Formula & Space group & Functional & Result \\
\hline
Zr2Cu3AuAl2 & P3m1 & r²SCAN & Al 3p PDOS per atom integrated over occupied states 2.7; centroid of the occupied Al 3p PDOS (E_F = 0) -3.13 eV \\
Na2MnTiF8 & No. 65 & r2SCAN+U & Mn 3d PDOS per atom integrated over occupied states 5.1; barycentre of the filled part of the Mn 3d band referenced to the valence band edge E_v -2.44 eV; Ti 3d PDOS per atom integrated over occupied states 1.7; barycentre of the filled part of the Ti 3d band referenced to the valence band edge E_v -6.18 eV; F 2p PDOS per atom integrated over occupied states 5.6; barycentre of the filled part of the F 2p band referenced to the valence band edge E_v -4.66 eV \\
LiAc2BiS5 & Cmc21 & r²SCAN & Bi 6s PDOS per atom integrated over occupied states 1.9; barycentre of the filled part of the Bi 6s band referenced to the valence band edge E_v -9.72 eV; Bi 6p PDOS per atom integrated over occupied states 2.1; Ac 6d PDOS per atom integrated over occupied states 1.7; Ac 5f PDOS per atom integrated over occupied states 0.5; barycentre of the filled part of the Ac 5f band referenced to the valence band edge E_v -3.05 eV \\
Cu3InTiSe4 & P21/m & r²SCAN & Cu 3d PDOS per atom integrated over occupied states 9.7; barycentre of the filled part of the Cu 3d band referenced to the valence band edge E_v -2.35 eV; In 5s PDOS per atom integrated over occupied states 1.9; barycentre of the filled part of the In 5s band referenced to the valence band edge E_v -3.59 eV; In 5p PDOS per atom integrated over occupied states 0.9; Ti 3d PDOS per atom integrated over occupied states 2.8 \\